Simulation summary

| crystal | system | theory | remark | result |
|---|---|---|---|---|
| bare (0001) face of ruthenium | reaction C7H18NSi* + H2 → SiMe3(NEt2) + H* at a full inhibitor layer of (diethylamino)trimethylsilane (bound by SiMe3(NEt2) → SiC7H18N* + ½ H2; 1.9 per nm²), surface cell area 1.57 nm², p = 10 Pa | transition-state theory on r2SCAN+rVV10 | this method missed its lab check on layers' densities and losses; includes a rearrangement of the surface; other bonds change too; the adsorbed molecule has a nearly broken bond; the loss may only thin the layer; the saddle covers only part of the step | log10 of the net turnover frequency in s⁻¹ at 150 °C, neglecting competing reactions 2.3; log10 of the net turnover frequency in s⁻¹ at 250 °C, neglecting competing reactions 3.6; log10 of the net turnover frequency in s⁻¹ at 350 °C, neglecting competing reactions 3.6; log10 of the net turnover frequency in s⁻¹ at 450 °C, neglecting competing reactions 3.5 |
| bare (110) face of molybdenum | inhibitor layer of iodoethane (bound by EtI → C2H5* + I*), cell footprint 1.54 nm² | rev-vdW-DF2//r2SCAN+rVV10 | r2SCAN+rVV10 missed its lab check on layers' densities and losses | ΔE_rxn per added molecule, 0 → 0.7 nm⁻² -3.59 eV |